Calculations on the (100) surface plane of matlockite-type BaFI (4.6 Å film) with PBE yield an electron affinity of 1.6 eV.
Calculations on the (010) surface of GeSiO4 in Cmmm (6.1 Å film) with PBE+D3(BJ) yield an electron affinity of 5.5 eV.
With PBE+D3(BJ), we obtain for the (111) surface plane of α-dilithium oxide (7.9 Å film) an electron affinity of 1.0 eV.
Calculations on an atomically thin sheet of hexagonal boron nitride in P-6m2 (3 layers) with HSE06@PBE yield an electron affinity of 0.9 eV. When BN (cubic, F-43m) is measured, the electron affinity is -0.3 eV.
With PBEsol, we obtain for the (010) surface plane of orthorhombic As2 O1 Si2 in Cmc2_1 (12.6 Å film) an electron affinity of 4.5 eV.
With PBE0+D3(BJ), we obtain for the (11-20) surface plane of wurtzite silver monobromide in P6_3mc (4.4 Å film) an electron affinity of 2.9 eV. Measurements on AgBr (Fm-3m) find an electron affinity of 3.5 eV (approximate value).
With PBEsol, we obtain for a sheet of Bi2AsSbSe3Te3 (remark: doubtful) an electron affinity of 4.8 eV.
With r²SCAN+rVV10, we obtain for the (001) surface plane of monoclinic lutetium orthoniobate in P2/c (10.4 Å film) an electron affinity of 3.8 eV.
With LDA, we obtain for the (010) surface plane of monoclinic Ge3 Se2 Sn1 Te2 in Cm (4.1 Å film) an electron affinity of 4.1 eV.
With r²SCAN+D4, we obtain for the (100) surface of KAgTe in P4/nmm (7.1 Å film) an electron affinity of 2.3 eV.
With PBEsol, we obtain for the (11-20) surface of Mg2STe in P3m1 (8.6 Å film) an electron affinity of 3.3 eV.
Calculations on a sheet of WMoTe4 in Pmmn (1 layer) with optB88-vdW yield an electron affinity of 3.3 eV.
With PBE, we obtain for the (11-20) surface plane of CuPt-ordered InP0.5As0.5 in R3m (6.3 Å film) an electron affinity of 4.6 eV.
Calculations on the (100) surface plane of tetragonal In1 N4 Sc2 Y1 in I4/mmm (9.3 Å film) with LDA yield an electron affinity of 3.2 eV.
With r2SCAN, we obtain for the (11-20) surface plane of rhombohedral Ga2 N1 P1 in R3m (5.3 Å film) an electron affinity of 4.4 eV.
Calculations on the (010) surface plane of orthorhombic Al1 Ga1 In1 P3 in Imm2 (4.0 Å film) with PBE+D3(BJ) yield an electron affinity of 3.8 eV.
Calculations on the (11-20) surface plane of trigonal trimagnesium diphosphide in P-3m1 (10.3 Å film) with PBEsol yield an electron affinity of 3.6 eV.
Calculations on the (11-20) surface of In5P4As in R3m (6.4 Å film) with LDA yield an electron affinity of 4.7 eV.
With HSE06, we obtain for a sheet of InSbSeTe2 in R3m (1 layer) an electron affinity of 4.7 eV.
With PBE, we obtain for the (11-20) surface of GeSi2 in P3m1 (7.8 Å film, hydrogen-capped) an electron affinity of 3.2 eV.
Calculations on an atomically thin sheet of ordered InTe0.25S0.75 with r²SCAN+D3(BJ) (remark: doubtful) yield an electron affinity of 4.2 eV.
With PBE+D3(BJ), we obtain for an atomically thin sheet of orthorhombic Bi1 S3 Sb1 in Pnma (1 layer) an electron affinity of 4.3 eV.
With PBE, we obtain for an atomically thin sheet of Ge1 Pb3 S1 Se2 Te1 (remark: doubtful) an electron affinity of 3.5 eV.
Calculations on an atomically thin sheet of rhombohedral ordered In0.5Ga0.5S in R3m (4 layers) with PBE+D3(BJ) (remark: doubtful) yield an electron affinity of 5.5 eV.
Calculations on the (11-20) surface of AlBAs2 in R3m (9.3 Å film) with PBE yield an electron affinity of 4.5 eV.
With HSEsol, we obtain for an atomically thin sheet of monoclinic ordered GaTe0.25Se0.75 in P2/m (1 layer) (remark: doubtful) an electron affinity of 3.6 eV.
Calculations on an atomically thin sheet of berndtite (stannic sulfide) in P-3m1 (5 layers) with r²SCAN+D3(BJ) yield an electron affinity of 5.2 eV. In experiments on SnS2 (P-3m1), the electron affinity is 4.16 eV (single crystal, 300 K, slight surface contamination, possible band bending, XPS and IPES).
Calculations on the (11-20) surface of HgMgSeTe in R3m (13.5 Å film) with r²SCAN+D4 yield an electron affinity of 4.2 eV.
With HSE06, we obtain for a neutral missing Te atom (v_Te) (3-fold site) in a sheet of ordered Bi2Te1.5Se1.5 (20-atom cell) (remark: doubtful) an electron affinity of 4.5 eV.
With LDA, we obtain for the (11-20) surface plane of rhombohedral Al3 As1 In2 P4 in R3m (4.0 Å film) an electron affinity of 3.7 eV.
With MS2, we obtain for the (100) surface plane of tetragonal As1 Ga3 P2 in I-4m2 (5.8 Å film) an electron affinity of 5.0 eV.
Calculations on the (11-20) surface plane of rhombohedral ordered ZnSe0.5Te0.5 in R3m (8.3 Å film) with HSE06 yield an electron affinity of 3.3 eV.